Formula; Space group; System; Functional; Remark; Result; measured
La2V2O9; C2/m, no. 12; pressure: 7.5 GPa; DFT-PBEsol; -; "longest La bond length in the first coordination shell 2.603 Å; relative volume change -5.035 %"; -
FePtP; P-62m, no. 189; -; LAK; -; calculated energy band gap 0.00 eV; -
hexagonal tungsten silicide; P6222, no. 180; -; hybrid DFT (HSE06); -; calculated energy band gap 0.49 eV; WSi2 (hexagonal, P6222): band gap 0.4 eV (film, from temperature dependence of resistivity, resistivity versus temperature)
VZr2N3; P-3m1, no. 164; -; DFT-PBE; doubtful; V/N 11.0 A^3/atom; -
FeNiH4; Cmmm; -; DFT (r2SCAN); -; magnetic moment 0.46 μ_B/atom; -
TaVN2; P-6m2; -; MACE-MPA-0 (machine-learned potential); -; V/N 9.9 A^3/atom; -
Mg2TiGeO6; R3, no. 146; +1.6% (0001) biaxial strain, out-of-plane dimension fixed; rigid-ion Morse (force field); -; "total energy per atom referenced to zero strain 7.661 meV/atom; direction-averaged in-plane stress σip (positive for tension) 7.226 GPa"; -
Pb3C2Ge; C2221, no. 20; -; MACE-MPA-0 (machine-learned potential); -; V/N 22.7 A^3/atom; -